First-principles data

r2SCAN+rVV10 run on (111) surface of CdF2, reaction Cd* + 2 F* + 2 Si(CH3)3(OCH3)(g) → Cd vacancy + Cd(OCH3)2(g) + 2 SiF(CH3)3(g) at a top Cd atom (originally bonded to 7 F), 1.50 nm² surface cell (remark: this method missed its lab check on which materials etch) finished: ΔE_rxn per atom removed (overall reaction) = 4.52 eV